{"compound": "SrHg3", "space_group": "P6_3/mmc, #194", "method": "r2SCAN meta-GGA", "width of the transparency window above the lowest plasmon [eV]": 0.00, "bandwidth of hyperbolic dispersion [eV]": 0.00, "L* colour parameter": 77}
{"compound": "YMgS2", "space_group": "R-3m", "method": "r²SCAN+rVV10", "width of the transparency window above the lowest plasmon [eV]": 0.00, "bandwidth of hyperbolic dispersion [eV]": 0.67, "C* value in CIELAB colour space": 17, "L* colour parameter": 46, "CIE a*": 16, "yellowness (b*)": 6}
{"compound": "NaCu2S2", "space_group": "P-3m1, #164", "method": "r2SCAN meta-GGA", "width of the transparency window above the lowest plasmon [eV]": 0.18, "bandwidth of hyperbolic dispersion [eV]": 0.56, "C* value in CIELAB colour space": 1, "L* colour parameter": 39, "CIE a*": 1, "yellowness (b*)": 1}
{"compound": "CaPtGa", "space_group": "Pnma, #62", "method": "r2SCAN meta-GGA", "width of the transparency window above the lowest plasmon [eV]": 0.00, "bandwidth of hyperbolic dispersion [eV]": 0.00, "L* colour parameter": 78, "lowest principal plasma energy [eV]": 3.43}